PET-OMat-S (machine-learned potential) predicts that Au3Zn (Pm-3m, No. 221) has a bulk modulus B of 125 GPa.

DFT (PBEsol) gives Al2AsSb (R3m, No. 160) (at 2 GPa) a bulk modulus B of 69 GPa.